First-principles data

Calculations on CH2CC adsorbed on Ti5Si3(0001) exposing both Si and Ti atoms with rev-vdW-DF2 (remark: the program warned about an electronic state) yield a d(C_ads–Ti_surf), shortest of 1.96 angstrom, a d(C_ads–Si_surf), shortest of 2.28 angstrom, a max. C-C bond length (adsorbate) of 1.40 angstrom and a longest carbon-hydrogen bond length in the adsorbate of 1.10 angstrom.